DFT results

* TiIr0.75Zn2.25 (Pm-3m), random alloy: DFT-r2SCAN mixing energy 6.2 meV/atom, regular-solution interaction parameter 0.044 eV per shared site, density 9.73 g/cm^3, (V − V_Vegard)/V_Vegard -0.2 %